{"formula": "Zn2Al", "sg": "P-3m1", "xc": "r²SCAN", "real part of the dielectric constant at a wavelength of 633 nm": -33, "imaginary part of the dielectric constant at a wavelength of 633 nm": 23}
{"formula": "Mo₂VB₂", "sg": "#127", "xc": "r²SCAN", "real part of the dielectric constant at a wavelength of 633 nm": 2.2, "imaginary part of the dielectric constant at a wavelength of 633 nm": 28}
{"formula": "GaAu₅Y₆", "sg": "#71", "xc": "r²SCAN", "real part of the dielectric constant at a wavelength of 633 nm": -2.1, "imaginary part of the dielectric constant at a wavelength of 633 nm": 10}
{"formula": "CaY2Ag6", "sg": "P6/mmm", "xc": "r²SCAN", "real part of the dielectric constant at a wavelength of 633 nm": -12, "imaginary part of the dielectric constant at a wavelength of 633 nm": 10}
{"formula": "Zn₉Au₄Ag₂", "sg": "#164", "xc": "r²SCAN", "real part of the dielectric constant at a wavelength of 633 nm": -19, "imaginary part of the dielectric constant at a wavelength of 633 nm": 23}
{"formula": "HgMg₂", "sg": "#62", "xc": "r²SCAN", "real part of the dielectric constant at a wavelength of 633 nm": -24, "imaginary part of the dielectric constant at a wavelength of 633 nm": 25}
{"formula": "ordered Rh₂As₀.₅P₀.₅", "sg": "#166", "xc": "r²SCAN", "real part of the dielectric constant at a wavelength of 633 nm": 1.4, "imaginary part of the dielectric constant at a wavelength of 633 nm": 16}
{"formula": "MnNbGe", "sg": "#189", "xc": "r²SCAN", "real part of the dielectric constant at a wavelength of 633 nm": 1.1, "imaginary part of the dielectric constant at a wavelength of 633 nm": 20}
{"formula": "Co₄TiSc₃", "sg": "#123", "xc": "r²SCAN", "real part of the dielectric constant at a wavelength of 633 nm": 13, "imaginary part of the dielectric constant at a wavelength of 633 nm": 17}
{"formula": "EuAgTiO4", "sg": "Pbcm", "xc": "r²SCAN", "real part of the dielectric constant at a wavelength of 633 nm": 5.7, "imaginary part of the dielectric constant at a wavelength of 633 nm": 0.87}
{"formula": "SnInCu", "sg": "#216", "xc": "r²SCAN", "real part of the dielectric constant at a wavelength of 633 nm": -37, "imaginary part of the dielectric constant at a wavelength of 633 nm": 39}
{"formula": "Pb₃Zr₅Si", "sg": "#193", "xc": "r²SCAN", "real part of the dielectric constant at a wavelength of 633 nm": 4.7, "imaginary part of the dielectric constant at a wavelength of 633 nm": 22}
{"formula": "Bi₅MnPr₃", "sg": "#193", "xc": "r²SCAN+rVV10", "real part of the dielectric constant at a wavelength of 633 nm": 4.4, "imaginary part of the dielectric constant at a wavelength of 633 nm": 21}
{"formula": "Ti₃AgS₆", "sg": "#163", "xc": "r²SCAN", "real part of the dielectric constant at a wavelength of 633 nm": 4.8, "imaginary part of the dielectric constant at a wavelength of 633 nm": 7.4}
{"formula": "HgPd₆Th", "sg": "#123", "xc": "r²SCAN", "real part of the dielectric constant at a wavelength of 633 nm": 12, "imaginary part of the dielectric constant at a wavelength of 633 nm": 17}
{"formula": "Zr5Zn3", "sg": "P4/mmm", "xc": "r²SCAN", "real part of the dielectric constant at a wavelength of 633 nm": 4.6, "imaginary part of the dielectric constant at a wavelength of 633 nm": 26}
{"formula": "CrW₄", "sg": "#87", "xc": "r²SCAN", "real part of the dielectric constant at a wavelength of 633 nm": 2.1, "imaginary part of the dielectric constant at a wavelength of 633 nm": 30}
{"formula": "GaPd₂Ca₅", "sg": "#140", "xc": "r²SCAN", "real part of the dielectric constant at a wavelength of 633 nm": -8.4, "imaginary part of the dielectric constant at a wavelength of 633 nm": 12}
{"formula": "Al₇Cu₂Hf₃", "sg": "#166", "xc": "r²SCAN", "real part of the dielectric constant at a wavelength of 633 nm": 2.4, "imaginary part of the dielectric constant at a wavelength of 633 nm": 28}
{"formula": "Co2VSi", "sg": "Fm-3m", "xc": "r²SCAN", "real part of the dielectric constant at a wavelength of 633 nm": 21, "imaginary part of the dielectric constant at a wavelength of 633 nm": 8.6}
{"formula": "AlHfSc", "sg": "#194", "xc": "r²SCAN", "real part of the dielectric constant at a wavelength of 633 nm": 1.2, "imaginary part of the dielectric constant at a wavelength of 633 nm": 13}
{"formula": "Au₅Pd₂Ca", "sg": "#55", "xc": "r²SCAN", "real part of the dielectric constant at a wavelength of 633 nm": -5.7, "imaginary part of the dielectric constant at a wavelength of 633 nm": 16}
{"formula": "PdRhAs", "sg": "#216", "xc": "r²SCAN", "real part of the dielectric constant at a wavelength of 633 nm": -5.5, "imaginary part of the dielectric constant at a wavelength of 633 nm": 14}
{"formula": "La₆Si₂Te₃Se", "sg": "#12", "xc": "r²SCAN+rVV10", "real part of the dielectric constant at a wavelength of 633 nm": 5.4, "imaginary part of the dielectric constant at a wavelength of 633 nm": 6.4}
{"formula": "ZrRuZn2", "sg": "Pmmn", "xc": "r²SCAN", "real part of the dielectric constant at a wavelength of 633 nm": 4.1, "imaginary part of the dielectric constant at a wavelength of 633 nm": 27}
{"formula": "Ga₂Rh₄NiMg", "sg": "#123", "xc": "r²SCAN", "real part of the dielectric constant at a wavelength of 633 nm": -2.0, "imaginary part of the dielectric constant at a wavelength of 633 nm": 24}
{"formula": "Cu₂ScSr", "sg": "#123", "xc": "r²SCAN", "real part of the dielectric constant at a wavelength of 633 nm": -0.14, "imaginary part of the dielectric constant at a wavelength of 633 nm": 10}
{"formula": "Al₃ZnIr₄", "sg": "#166", "xc": "r²SCAN", "real part of the dielectric constant at a wavelength of 633 nm": 1.4, "imaginary part of the dielectric constant at a wavelength of 633 nm": 15}
{"formula": "Al₃Mg₂", "sg": "#166", "xc": "r²SCAN", "real part of the dielectric constant at a wavelength of 633 nm": -39, "imaginary part of the dielectric constant at a wavelength of 633 nm": 19}
{"formula": "ZnPt₃La₂Si₄", "sg": "#115", "xc": "r²SCAN", "real part of the dielectric constant at a wavelength of 633 nm": 3.5, "imaginary part of the dielectric constant at a wavelength of 633 nm": 12}
{"formula": "Au₃CsSi", "sg": "#12", "xc": "r²SCAN", "real part of the dielectric constant at a wavelength of 633 nm": 3.6, "imaginary part of the dielectric constant at a wavelength of 633 nm": 8.5}
{"formula": "Sn₃Cu₈Ca", "sg": "#156", "xc": "r²SCAN", "real part of the dielectric constant at a wavelength of 633 nm": -18, "imaginary part of the dielectric constant at a wavelength of 633 nm": 25}